Calculated properties

formula & symmetry & method & result \\
\hline
In$_{3}$GaP$_{2}$As$_{2}$ & P3m1 & r²SCAN & formation energy from the elements -0.38 eV/atom \\
AgNO$_{3}$ & R3c & PBEsol+D3(BJ) & calculated lowest direct bandgap 1.569 eV \\
Mn$_{3}$Fe$_{2}$NiAl$_{6}$ & Cmmm & DFT-LDA & total magnetic moment per atom 0.48 μ_B/atom \\
Na5H4F & C2/m & r2SCAN+D4 & calculated lowest direct bandgap 5.131 eV \\